## NaHF<sub>2</sub>(01-12)/InSe(0001) [P6<sub>3</sub>/mmc] interface
r²SCAN+rVV10 results
work of separation: 0.20 J/m²
shortest distance across: 3.14 Å
interface dipole: -0.18 eV

## NiMnSb(110)/GaSb(110) interface
r²SCAN+rVV10 results
remark: this method failed a lab check: work of separation
work of separation: 1.82 J/m²

## Pt(001) on Ga2O3(01−12) (corundum structure)
r²SCAN+rVV10 with HSE06 band edges results
electron barrier: 1.82 eV
measured: Pt on Ga2O3 (β): Schottky barrier for electrons 1.58 eV (1.1e+17 carriers per cm³, n-type, ideality factor 1.03, I-V)

## monolayer PdS2 on Ti3C2Cl2
r²SCAN+rVV10 results
unrelaxed work of separation: 0.260 J/m²
spacing: 3.143 Å
work function of the contact: 4.537 eV
change of vacuum level on adding the sheet: 0.095 eV

## Ni<sub>3</sub>N(0001)/Bi<sub>2</sub>Se<sub>3</sub>(0001) interface
r²SCAN+rVV10 results
remark: this method failed a lab check: work of separation
work of separation: 1.82 J/m²

## LaMg(100)/SrMg<sub>2</sub>Sb<sub>2</sub>(0001)
r²SCAN+rVV10 with HSE06 band edges results
remark: this method failed a lab check: a barrier's change between two metals on one substrate
electron barrier: 0.06 eV
hole barrier: 1.23 eV

## F-43m NiMnSb(111) on P42/nmc ZrO2(101)
r²SCAN+rVV10 with HSE06 band edges results
remark: this method failed a lab check: a barrier's change between two metals on one substrate
electron barrier: 1.84 eV
hole barrier: 3.86 eV

## In<sub>0.625</sub>Al<sub>0.375</sub>As/InAs<sub>0.25</sub>P<sub>0.75</sub> heterojunction on InP(001)
HSE06 with spin–orbit coupling results
electron barrier from the first layer into the second: -0.170 eV
hole barrier from the first layer into the second: 0.115 eV
computed first layer's gap: 1.149 eV
computed second layer's gap: 1.094 eV